With BEEF-vdW, we obtain for inverse trirutile Cr2WO6 (P42/mnm) (remark: not the ground state) a maximum atom-resolved spin moment of 2.773 Bohr magnetons. Experiment gives it an ordered moment of 2.14 μB (for Cr, 4.2 K).
With r²SCAN+rVV10, we obtain for the (11-20) surface of Tl2MnSnCl6 (R-3) (7.4 Å film) (remark: not the ground state; doubtful: the result may have an error that comes from the set-up or the analysis) a maximum atom-resolved spin moment of 4.402 Bohr magnetons.